When YFe₂Si₂ [I4/mmm] is calculated with SevenNet-l3i5 (machine-learned potential), the ΔHf is -0.72 eV atom⁻¹.